First-principles data

We ran HSE06 on Ba$_{3}$Al$_{2}$P$_{4}$ [Pnma, No. 62] and found that its theoretical E$_{g}$ is 2.02 eV.

We ran r2SCAN on the (10$\bar{1}$0) surface plane of aluminum iodate (Al(IO$_{3}$)$_{3}$) [P6$_{3}$, No. 173] and found that its ionization energy is 7.89 eV.

When the TaPt$_{3}$ (021) surface [Pmmn, No. 59] is calculated with r2SCAN, the E$_{vac}$ − E$_{F}$ is 5.10 eV.

We ran r2SCAN+rVV10 on KAlTe$_{2}$ [I4/mcm, No. 140] and found that its magnetic moment per atom is 0.00 μB per atom.